Simulation summary

r2SCAN+rVV10 predicts that the Wulff shape of antipolar orthorhombic (Pbca) HfO2 (long axis a, with water at a chemical potential of -1.5 eV from a free molecule's energy at 0 K, built from the faces (001), (010), (011), (100), (201), (210), (211)) (remark: not checked against measurements) has a (211) surface area fraction of 44 %, a (100) surface area fraction of 7 %, a (001) surface area fraction of 4 %, a (011) surface area fraction of 11 % and a (201) surface area fraction of 12 %.